Computed values

We ran transition-state theory on rev-vdW-DF2//r²SCAN+rVV10 on the reaction Ru(dmbd)(CO)2* + H2 → RuH(CO)2(dmbd·H)* on amorphous HfO2 slab with a coverage of 6.7 OH nm⁻², holding the Ru(dmbd)(CO)2 fragment left when Ru(dmbd)(CO)3 loses CO (1.19 nm² slab cell, gas phase at 10 Pa) (remark: not checked against measurements; one patch of a glass that a learned potential made; the precursor's own reaction is doubtful) and found that its log10 of net reaction events per site per second at 150 °C, disregarding competing reactions is -15.4, its log10 of net reaction events per site per second at 250 °C, disregarding competing reactions is -12.0, its log10 of net reaction events per site per second at 350 °C, disregarding competing reactions is -9.7 and its log10 of net reaction events per site per second at 450 °C, disregarding competing reactions is -8.5. When the reaction Ru(tmm)(CO)3 → Ru(tmm)(CO)2* + CO* (Ru(tmm)(CO)3 = tricarbonyl(trimethylenemethane)ruthenium) at a full inhibitor layer of butanoic acid (bound by nPrCOOH → C4H7O2* + ½ H2; 5.6 per nm²) on bare TiN(100) (1.78 nm² cell, gas at 10 Pa) is calculated with transition-state theory on rev-vdW-DF2//r²SCAN+rVV10 (remark: not checked against measurements; from a constrained structure, not a true saddle; its electronic state is in doubt; the final products' energy is unknown; with estimated vibrations), the log10 of net reaction events per site per second at 150 °C, disregarding competing reactions is -58.4, the log10 of net reaction events per site per second at 250 °C, disregarding competing reactions is -47.7 and the log10 of net reaction events per site per second at 350 °C, disregarding competing reactions is -40.4. When the reaction [C4H9S]* + Ru(EtCp)2 → EtCp* + [C4H9S]Ru(EtCp) (Ru(EtCp)2 = bis(ethylcyclopentadienyl)ruthenium) at a full inhibitor layer of butanethiol (bound by BuSH → C4H9S* + ½ H2; 5.3 per nm²) on (2×1) oxygen-covered W(110) surface (½ ML in threefold sites) (1.70 nm² slab cell, gas phase at 10 Pa) is calculated with transition-state theory on optB88-vdW//r²SCAN+rVV10 (remark: not checked against measurements; an inhibitor lifts off the surface, over an unknown barrier; from a constrained structure, not a true saddle; the final products' energy is unknown; with estimated vibrations), the log10 of net reaction events per site per second at 150 °C, disregarding competing reactions is -63.8, the log10 of net reaction events per site per second at 250 °C, disregarding competing reactions is -51.8 and the log10 of net reaction events per site per second at 350 °C, disregarding competing reactions is -43.6. We ran transition-state theory on r²SCAN+rVV10 on the reaction Hf(NMe2)4 → C8H23HfN4* + H* (by C-H scission; Hf(NMe2)4 = tetrakis(dimethylamido)hafnium) at a full inhibitor layer of 1-octanethiol (bound by OctSH → C8H17S* + ½ H2; 5.7 per nm²) on pristine Ru(0001) (1.57 nm² slab cell, gas phase at 10 Pa) (remark: not checked against measurements; a structure isn't fully relaxed; from a constrained structure, not a true saddle; the final products' energy is unknown; the inhibitors move aside, over an unknown barrier; with estimated vibrations) and found that its log10 of net reaction events per site per second at 150 °C, disregarding competing reactions is -63.2, its log10 of net reaction events per site per second at 250 °C, disregarding competing reactions is -52.4 and its log10 of net reaction events per site per second at 350 °C, disregarding competing reactions is -45.0.